The reaction SbH* → Sb* + H* (decomposition of an adsorbed fragment; the group's H moves to a surface Ge atom that is three or more bonds from its site) bridging neighbouring atoms of two dimers in one row (Ge and Ge) on Ge(001) 2×1 surface without co-adsorbates (A = 2.56 nm² per surface cell) was studied in r2SCAN+rVV10, where its E_ZPE(TS) − E_ZPE(initial state) equals -0.10 eV and its ZPE contribution to the reaction energy ΔE equals 0.02 eV.